## GeSi3 [R3m, rhombohedral], (0001)-plane biaxial strain: +1.6%
PET-OMAD-S (machine-learned potential) results
volume: 21.1 Å³ per atom

## MgZr3N [Pmmm, orthorhombic]
GAM results
volume: 19.2 Å³ per atom